First-principles data

compound; symmetry; method; remark; highest zone-center phonon [cm-1]
LiRuF6; R-3; hybrid DFT (HSE06); without LO-TO splitting; 690